W4Co2Ni3Be3 (Amm2) by r2SCAN meta-GGA -> ρ 12.84 g/cm^3, formation energy with respect to competing phases 115 meV atom⁻¹, E_coh 5.67 eV per atom, density of states at the Fermi energy 0.65 per eV per atom
LiMn2N2 (Pc, no. 7) by r2SCAN meta-GGA -> ρ 4.70 g/cm^3, formation energy with respect to competing phases 82 meV atom⁻¹, E_coh 4.06 eV per atom
CsSbCl6 (C2/c), no spin by DFT (PBE) -> ρ 2.81 g/cm^3, E_coh 2.63 eV per atom
CaO2H2 (Pnma, no. 62) by DFT (PBE) -> ρ 2.06 g/cm^3, formation energy with respect to competing phases 9 meV atom⁻¹, E_coh 4.41 eV per atom [expt.: CaO2H2 (P-3m1): cohesive energy 2097.9 kJ/mol (298 K, enthalpy of atomisation at 298.15 K); CaO2H2 (portlandite, P-3m1): density 2.23 g/cm³]
KYTe2 (R-3m, no. 166) by DFT (PBE) -> ρ 4.41 g/cm^3, E_coh 3.89 eV per atom
LiZn2InTe4 (I-42m) by r2SCAN meta-GGA -> ρ 5.16 g/cm^3, formation energy with respect to competing phases 9 meV atom⁻¹, E_coh 2.67 eV per atom
Cs3Br (Pm-3m, no. 221), nonmagnetic calculation by r2SCAN+rVV10 -> ρ 2.16 g/cm^3, E_coh 1.86 eV per atom, density of states at the Fermi energy 0.699 per eV per atom
Sr6Lu17AgO32 (P1, no. 1) by HSE06 hybrid DFT -> ρ 8.82 g/cm^3, formation energy with respect to competing phases 37 meV atom⁻¹
BaCuF2 (Fm-3m) by DFT (PBE) -> ρ 5.59 g/cm^3, formation energy with respect to competing phases 962 meV atom⁻¹, E_coh 3.89 eV per atom, density of states at the Fermi energy 0.07 per eV per atom
TaO2I (Cmcm, no. 63) by r2SCAN+rVV10 -> ρ 7.41 g/cm^3, E_coh 6.25 eV per atom
PdSnS2 (C2/c, no. 15) by r2SCAN+rVV10 -> ρ 5.17 g/cm^3, formation energy with respect to competing phases 172 meV atom⁻¹, E_coh 3.87 eV per atom
CuMg2Mn3O8 (Cm, no. 8) by r2SCAN meta-GGA -> ρ 4.68 g/cm^3, E_coh 5.01 eV per atom